Task: estimate the r2SCAN result for Ta3W3N4 (space group P4mm).
Answer: length of lattice vector a 3.030 Å and cell length c 12.73 Å

Q: What does PBE give for a P dopant on an O site (P_O) (site 4 of 6) in trigonal CdZn5O6 (cadmium zinc oxide) (space group P3m1) (4.17% P)?
A: The length of lattice vector a is 3.341 Å, the cell length c is 16.53 Å, the mean distance between the dopant and its 4 nearest neighbours is 2.254 Å and the relative change in volume per atom is 2.371 %.

Q: What does PBEsol give for an Al dopant on a Si site (Al_Si) in cubic Cr3Si (trichromium silicide) (space group Pm-3n) (1 in 8)?
A: The length of lattice vector a is 4.475 Å, the mean distance between the dopant and its 12 nearest neighbours is 2.527 Å and the relative change in volume per atom is 0.642 %.

Task: estimate the PBE result for zincblende aluminium arsenide (space group F-43m).
Answer: length of lattice vector a 5.732 Å, crystal density 3.593 g/cm³, mean distance to the closest neighbouring atom 2.482 Å and avg. distance from Al to its 4 NNs 2.482 Å
Experiment gives AlAs (F-43m) a = 5.662 Å (sphalerite, 298 K) and a density of 3.76 g/cm³ (zincblende, calculated from lattice parameter).